Simulation summary

NiSiO3 (space group C2/c), (110) surface, ending in O over Ni and O by r2SCAN+U -> surface energy 1.07 J/m²
orthorhombic Rh2Ta(100) slab (space group Pnma), Rh-terminated, with Rh and Ta beneath by r²SCAN -> tensile surface stress averaged over directions 3.3 N/m
tetragonal GaMg2AgTe4 (space group I-42m), Li-for-Mg substitution (Li_Mg) by r2SCAN+rVV10 with HSE06 band edges (remark: further charges may be stable) -> unpaired electrons (charge 0) 1, unpaired electrons (charge -1) 0.00
trigonal ZnBaO2 (space group P3_121), interstitial O (O_i) by r2SCAN with HSE06 band edges -> emission width at 300 K (electron capture at charge -1) 0.50 eV
SrCa3Te4 (space group Cmmm), interstitial Ca by DD-RSH-CAM (remark: further charges may be stable) -> transition level above valence band (+2/+1) 2.59 eV, transition level below conduction band (+2/+1) 0.17 eV, transition level above valence band (+1/0) 2.71 eV, transition level below conduction band (+1/0) 0.04 eV
4H-SiC (space group P63mc), Mg on Si's site next to vanadium (V, which isn't a vacancy) on Si's site by HSE06 (remark: shallow levels aren't counted) -> highest stable charge 1 e, lowest stable charge -2 e
(Cr0.75Nb0.25)2GaC (space group P6_3/mmc), random alloy by r²SCAN -> mixing energy 38.7 meV/atom, interaction parameter 0.413 eV per shared site, density 6.82 g/cm³, volume above Vegard's law 0.6 %
tetragonal Al2MgSiN4 (space group I-42m), Al-on-Si antisite defect (Al_Si) by r2SCAN with HSE06 band edges (remark: further charges may be stable) -> zero phonon line (electron capture at charge 0) 3.24 eV, relaxation energy (electron capture at charge 0) 0.72 eV, mean phonon energy (electron capture at charge 0) 76 meV, lower bound on the Huang Rhys factor (electron capture at charge 0) 9.6, classical barrier to nonradiative capture (electron capture at charge 0) 2.20 eV, emission peak if radiative (electron capture at charge 0) 2.52 eV
monoclinic Ge3SbSe6(10-1) slab (space group P2_1/m), Se-terminated, with Ge beneath by r2SCAN+rVV10 -> surface energy 0.27 J/m²
hexagonal LaI2F (space group P6_3/mmc) by r2SCAN+rVV10 -> computed least direct gap 2.99 eV, computed band gap with spin-orbit coupling 2.66 eV
monoclinic HfO2, La–Si complex (La_Hf–Si_Hf) by HSE06 (remark: the host may rearrange around La_Hf–Si_Hf(+2)) -> transition level above valence band (+2/0) 0.34 eV, transition level below conduction band (+2/0) 5.35 eV
cubic TiZrBa2O6 (space group Fm-3m), Al-for-Ti substitution (Al_Ti) by HSE06 -> transition level above valence band (+1/-1) 0.58 eV, transition level below conduction band (+1/-1) 3.29 eV